At the unimolecular rate theory on ωB97M-V//PBE0-D3(BJ) level, gaseous CH3C(CH3)NCHCH2 (10 Pa in 100 Pa N2) (remark: this method missed its lab check on main-group rates; faster routes may be missing) shows a log10 of an upper bound on the summed rates of all one-step unimolecular decomposition channels in s⁻¹ at 100 °C of -31.6, a log10 of an upper bound on the summed rates of all one-step unimolecular decomposition channels in s⁻¹ at 200 °C of -20.8, a log10 of an upper bound on the summed rates of all one-step unimolecular decomposition channels in s⁻¹ at 300 °C of -13.7, a log10 of an upper bound on the summed rates of all one-step unimolecular decomposition channels in s⁻¹ at 400 °C of -8.8 and a conservative (lower-bound) decomposition temperature, total one-step unimolecular rate of 0.01 s⁻¹ of 610 °C.